Calculated properties

At the r2SCAN meta-GGA level, K3Tl2O4 in C2/c, No. 15 shows a formation energy of -1.10 eV/atom.